First-principles data

SCAN predicts that SeTeV [P3m1, no. 156] has a total magnetic moment per atom of 0.33 Bohr magnetons per atom.
In the lab, CoPt (tetragonal, P4/mmm) shows a saturation moment per atom of 1.18 μB (low temperature). PBE gives L11 CoPt a total magnetic moment per atom of 1.09 Bohr magnetons per atom.
PBEsol predicts that AlC4CrTi6 [P-6m2, no. 187] ((0001) in-plane biaxial strain of -0.5%) has a total magnetic moment per atom of 0.18 Bohr magnetons per atom.
PBE gives intermetallic Cr3Pd5Cu4 [Pmmn, no. 59] a total magnetic moment per atom of 0.00 Bohr magnetons per atom.
LDA (VWN) gives Mn2Ti Laves phase a total magnetic moment per atom of 0.00 Bohr magnetons per atom.
In experiments on MnSe2 (P-3m1), the saturation moment per atom is 1.3 μB (monolayer, film, approximate, MBE-grown on GaSe-seeded GaAs). LDA gives manganese selenide (MnSe2) [Pnma, no. 62] a total magnetic moment per atom of 0.00 Bohr magnetons per atom.
PBE0 gives MnPS3 [C2/m] (+2% biaxial strain in the (001) plane) a total magnetic moment per atom of 0.00 Bohr magnetons per atom.
rev-vdW-DF2 predicts that H2CoO2 [P-3m1] (-1.6% biaxial strain in the (0001) plane) has a total magnetic moment per atom of 0.60 Bohr magnetons per atom.
PBE gives ScNi2In2 [P4/nmm] a total magnetic moment per atom of 0.00 Bohr magnetons per atom.
PBEsol gives intermetallic Fe6Co5Ni [Pmmm, no. 47] (shear strain of +3% between the [010] and [100] directions) a total magnetic moment per atom of 2.14 Bohr magnetons per atom.
PBE predicts that BrClH4NiO2 [Cm, no. 8] has a total magnetic moment per atom of 0.22 Bohr magnetons per atom.
PBE predicts that chromium aluminum carbide (Cr2AlC) [P6_3/mmc, no. 194] (keeping the V2AlC lattice) has a total magnetic moment per atom of 0.36 Bohr magnetons per atom.
PBE predicts that ReTe2 [Pa-3] (-1.6% biaxial strain in the (110) plane) has a total magnetic moment per atom of 0.22 Bohr magnetons per atom.
PBE gives barium vanadium tantalum oxide (Ba2VTaO6) [P4/mmm, no. 123] a total magnetic moment per atom of 0.18 Bohr magnetons per atom.
PBEsol gives FeO4Se [Cmcm, no. 63] (remark: not the ground state) a total magnetic moment per atom of 0.35 Bohr magnetons per atom.
PBE+SOC predicts that cadmium manganese telluride (CdMnTe2) [I-42d, no. 122] (remark: not the ground state) has a total magnetic moment per atom of 1.25 Bohr magnetons per atom.